Calculated properties

Crystal & Case & Functional & Remark & Result \\
\hline
vacuum-separated ZrO$_2$ (001) slab containing 6 cation planes and constructed from the non-centrosymmetric orthorhombic structure (space group Pca2_1) & c as the polar axis, O exchanged for F on the negative surface and F⁻ adsorbed on the positive surface, 3 of each per 1×2 cell of area 53 Å² & one-shot HSE06 on r2SCAN+rVV10 orbitals and geometries & not checked against measurements; includes the effect of the field from its faces' net charge; rough, as the bare film leaves this phase & energy change ΔE on adding charges to the faces of the bare film by uptake of HF and loss of H$_2$O (per pair, negative when favoured) -2.390 eV \\
vacuum-separated HfO$_2$ (111) slab containing 5 cation planes and constructed from the non-centrosymmetric orthorhombic structure (space group Pca2_1) & polar along c, each face carrying 4 H$_2$O per 45 Å² surface cell & r2SCAN on r2SCAN+rVV10 geometries & the same calculation in r2SCAN+rVV10 missed its lab check; includes the effect of the field from its faces' net charge & reaction energy per H$_2$O taken up by the bare film (negative if exothermic) -1.189 eV \\
a free-standing (011) film of 8 cation layers cut from polar orthorhombic (Pca21) Hf0.5Zr0.5O2 & polar axis c, Hf and Zr in alternate planes, with 1 × (NH2⁻ added on the positive face and H⁺ added on the negative face) per 37 Å² cell & HSE06 on r2SCAN+rVV10 geometries & not checked against measurements; rough, as the bare film leaves this phase & E$_{ads}$ per charge pair put on the faces of the bare film by taking up NH$_3$ (negative if favourable) -0.122 eV \\